Computed values

interstitial H at the Σ9 (221)[1-10] symmetric tilt grain boundary in fluorite CoSi2, area per solute atom of 1.27 nm²; DFT (r2SCAN) (remark: not checked against measurements); segregation energy of the most favorable segregation site, with respect to an interstitial site in bulk CoSi2 (negative for binding) -0.69 eV
interstitial N at the coincidence interface of Si-terminated CoSi2(111) with N-terminated WC-type TaN(0001), A = 0.86 nm² per solute, coincidence lattice of 7:12 surface meshes, azimuthal rotation 10.9°, TaN strained by -2.2% and -2.2%; DFT (r2SCAN) (remark: not checked against measurements; an idealized interface, with no sites tried inside the TaN; a lower structure may exist; the clean interface may be only metastable); segregation energy of the most favorable segregation site, with respect to an interstitial site in bulk CoSi2 (negative for binding) -2.26 eV
interstitial H at the coincidence interface of Si-terminated CoSi2(111) with β-Si3N4(0001), most stable interstitial site, 0.49 nm² per solute atom, 4:1 coincidence of surface unit cells, 0° in-plane rotation, strain in Si3N4 of -1.2% and -1.2%; DFT (r2SCAN) (remark: not checked against measurements; an idealized interface, with no sites tried inside the Si3N4); segregation energy referenced to an interstitial site in bulk CoSi2 (negative values favor segregation) -1.54 eV